Formula; Space group; Theory; Volume [Å³/atom]
monoclinic SrLaMgSbO₆; P2₁, #4; HSE06; 13
monoclinic Ca₃MgGa₆O₁₂(O₂); Cm, #8; HSE06; 15